Calculated properties

Formula, Symmetry, System, measured, Functional, Remark, net spin moment [μB per atom]
NiVZr₂Ge₂, P-4m2, -, -, r²SCAN, -, 0.3
ZrCoO₃, R-3, -, -, PBEsol, -, 0.6
Bi₂FeLa₆, P-62m, -, -, HSE06, -, 0.4
Co3AuAl4, P3m1, -, -, r²SCAN, -, 0.6
Ce2CuRuSi2, P-4m2, +1.5% biaxial strain in the (001) plane, -, PBEsol+SOC, -, 0.2
Ni6ZnCd, P-6m2, -, -, PBEsol, -, 0.3
SnNiAu₃Pt₃, Amm2, -, -, MS-PBEl, -, 0.1
Co7Pd, P-6m2, +0.5% biaxial strain in the (10-10) plane, -, TM, -, 1.5
CoFe₅MnGe, P2/m, biaxially strained by +1% in the (100) plane, -, HISS, -, 2.5
Bi₂MnSr₃O₉, P-3m1, -, -, PBEsol, -, 0.2
Al₆CoRu₄Fe, Amm2, -, -, HSE06, not the ground state, 0.3
Ga₃Co₄Cr, P4/mmm, at 12 GPa, "CoCr0.25Ga0.75 (alloy) at ambient pressure: saturation moment per atom = 0.35 μB (0 K, quenched, bulk magnetic measurements)", HSE06, -, 0.6
Pd₂MnSc, P4/mmm, -, -, r²SCAN, -, 1.0
FePdSrP₂, F222, in the SrPdFeAs₂ lattice, -, PBEsol, -, 0.0
Co₄MgCa, F-43m, [001] axis strained uniaxially by +1.5%, -, LDA, -, 0.8
CmS₂, P2₁/m, -, -, LDA, -, 0.0